formula; symmetry; case; method; result
HfBa2Te4; Pbam; temperature: 900, bands: hse06, carriers: electrons, doping: 19; phonons at Γ and the response to a field (r2SCAN+rVV10); polar phonon's effective energy 15 meV
Th3P4-type Th3Sb4; -; temperature: 600, carriers: electrons, doping: 19; DFT-r2SCAN; "polar phonon's effective energy 19 meV; longitudinal modulus, as AMSET was given it 141 GPa"
KBaBiUO7; P21/m; -; phonons at Γ and the response to a field (r2SCAN); polar phonon's effective energy 42 meV